trigonal HgCd3SeTe3 (space group #156), phosphorus incorporated on the tellurium sublattice (next to 4 Cd), 1 in 12; r2SCAN; unit-cell parameter a: 4.516 Å; unit cell dimension c: 14.91 Å; ⟨dNN⟩ (dopant site, 4-fold coordination): 2.507 Å; lattice volume change on a per-atom basis: -2.407 %
cubic CuRh2Ge (space group #225); r2SCAN; unit-cell parameter a: 5.932 Å
orthorhombic Al5Pd2Ba (space group #71); r2SCAN+rVV10; average DOS within approximately ±0.2 eV of the Fermi level: 0.310 states/eV per atom
rock-salt GaTe (space group Fm-3m), Pb substituting for Ga, 1 in 27; r2SCAN-L (remark: doubtful); average DOS within approximately ±0.4 eV of the Fermi level: 0.485 states/eV per atom
NaGaO2 (space group I-42d); HSE06; unit-cell parameter a: 5.138 Å; unit cell dimension c: 7.919 Å; ρ_calc: 3.962 g/cm³; average nearest-neighbor distance: 1.971 Å; minimum nearest-neighbour distance: 1.849 Å [lab value: NaGaO2 (β-NaFeO2 type, Pna21): density 3.91 g/cm³]
triclinic Zr2Hf2N3 (space group #2), oxygen incorporated on the nitrogen sublattice (next to 2 Hf and 4 Zr), 1 in 12; r2SCAN; unit-cell parameter a: 3.248 Å; b: 5.533 Å; unit cell dimension c: 5.630 Å; ⟨dNN⟩ (dopant site, 6-fold coordination): 2.322 Å; lattice volume change on a per-atom basis: -0.071 %
monoclinic Al2Ag2STe3 (space group #5), antimony incorporated on the sulfur sublattice, 1 in 6; AM05 (remark: doubtful: it includes the strain energy of another functional's geometry); substitution energy: 2.05 eV
rhombohedral Al4Ir2Mn (space group #166), (0001) surface plane, 6.7 Å film; MACE-MPA-0 (machine-learned potential); specific surface energy: 1.65 J m-2
cubic PdRuAs (space group #216), neutral palladium vacancy, 48-atom cell; HSE06; average DOS within approximately ±0.4 eV of the Fermi level: 0.408 states/eV per atom
tetragonal Cu2RhSc (space group #123), neutral rhodium vacancy, 32-atom cell; r2SCAN; average outward displacement of the defect's nearest neighbors: 0.016 Å; max. displacement of host atoms: 0.064 Å
rhombohedral TaYN2 (space group #166), (10-10) surface plane, 3.7 Å film; N12 (remark: doubtful); average DOS within approximately ±0.2 eV of the Fermi level: 0.390 states/eV per atom
HgZn4Se2Te3 (space group R3m), (11-20) surface, 4.2 Å film; PBEsol; E_vac − E_CBM: 3.42 eV
orthorhombic Ag2SiTe3 (space group #44), (010) surface plane, 19.4 Å film; mBEEF; computed band gap: 0.00 eV
tetragonal Bi4Ag3YBa2 (space group #115), neutral barium vacancy, 30-atom cell, from the pure elements; PBEsol; E_form: 2.46 eV
monoclinic Cd5Pb3S6Te2 (space group #8); B3LYP; computed largest spacing between adjacent energy levels near the Fermi level: 1.989 eV; computed HOMO-LUMO energy gap ΔEHL: 1.989 eV
tetragonal Fe2V3 (space group #123), (110) surface plane, 4.1 Å film; r2SCAN (remark: doubtful); average DOS within approximately ±0.2 eV of the Fermi level: 0.868 states/eV per atom; spin polarization ratio near the Fermi energy: -2.69 %; largest local magnetic moment (spin contribution): 2.002 μB
trigonal Mo2W4Ta3 (space group #164), (10-10) surface plane, 7.8 Å film; vdW-DF-C09; average DOS within approximately ±0.2 eV of the Fermi level: 0.935 states/eV per atom
SrReF6 (space group Fm-3m), (001) surface, 13.0 Å film; PBEsol; total magnetic moment per atom: 0.38 Bohr magnetons per atom
monoclinic Ga6ZnCa2 (space group #12); HISS; computed band gap: 0.00 eV
tetragonal GaCuZr4 (space group #124); PBEsol; second-order elastic constant C33: 132.2 GPa; second-order elastic constant C44: 29.02 GPa; Poisson's ratio (Voigt–Reuss–Hill average): 0.398; longitudinal wave velocity of the polycrystalline aggregate: 4.537 km s⁻¹; aggregate shear-wave velocity VS: 1.866 km s⁻¹; elastic-constant Debye temperature TD: 235.5 K
monoclinic Ir2O2F3 (space group #15); r2SCAN; minimum nearest-neighbour distance: 1.947 Å
tetragonal Fe2LuSi2 (space group #139), (100) surface plane, 7.7 Å film; PBEsol; total magnetic moment per atom: 0.39 Bohr magnetons per atom
B2 ZrCo (space group Pm-3m), (110) surface, 6.7 Å film; r2SCAN (remark: not the ground state); average DOS within approximately ±0.2 eV of the Fermi level: 0.709 states/eV per atom; spin polarization ratio near the Fermi energy: -13.79 %; largest local magnetic moment (spin contribution): 1.472 μB
trigonal AlIn5As6 (space group #157), neutral indium vacancy (site 1 of 2), 36-atom cell; MS-PBEl (remark: doubtful); total spin moment ms of the cell: 0.495 μB; largest local magnetic moment (spin contribution): 0.066 μB
monoclinic In2Sc3Te6 (space group #12); PET-OMat-S (machine-learned potential); average volume per atom: 32.1 A^3/atom
orthorhombic Mo3CP (space group #63); r2SCAN; average DOS within approximately ±0.4 eV of the Fermi level: 0.659 states/eV per atom
SrMg2In9 (space group P4/mmm), neutral Sr-on-Mg antisite, 24-atom cell; HSE06; average DOS within approximately ±0.4 eV of the Fermi level: 0.386 states/eV per atom
trigonal GaInTe (space group #156); MACE-MPA-0 (machine-learned potential); modulus of rigidity (Hill average): 17.99 GPa; aggregate Young's modulus Y (VRH): 43.87 GPa; second-order elastic constant C11: 48.90 GPa; second-order elastic constant C12: 7.94 GPa; second-order elastic constant C13: 19.47 GPa; second-order elastic constant C33: 43.34 GPa
HfZr5Ru4 (space group P4/mmm), (110) surface, 9.1 Å film; TASK; computed band gap: 0.00 eV
orthorhombic ordered Cd0.75Zn0.25O (space group #31); PBEsol; unit-cell parameter a: 7.016 Å; b: 6.087 Å; unit cell dimension c: 5.575 Å
rhombohedral TlDySe2 (space group #166); HISS; computed band gap: 0.00 eV
hexagonal Ta4SrO11 (space group #182), cadmium incorporated on the tantalum sublattice (site 2 of 2), 1 in 8; HSE06; substitution energy: 13.37 eV